Calculated properties

When the reaction O-H* + SiH3(NSi2H6) → O-SiH2(NSi2H6)* + H2 (first ligand exchange) on α-cristobalite SiO2(101) with 4.9 single silanols per nm² (1.63 nm² cell) is calculated with HSE06-D3(BJ)//r2SCAN+rVV10 (remark: not checked against measurements; includes a rearrangement after desorption), the desorption energy of the gaseous product is -0.13 eV.